DFT results

We ran DFT-LDA on the (010) surface of PtPdSi2 (space group Pmc21) (12.2 Å film) (remark: doubtful: it includes the strain energy of another functional's geometry) and found that its surface energy σ is 2.4 J m-2.